EuInCl3 (Cmcm) by r2SCAN+rVV10 -> enthalpy of formation -2.05 eV atom⁻¹
Ac4Sb3F3 (R-3m) by r2SCAN -> enthalpy of formation -2.64 eV atom⁻¹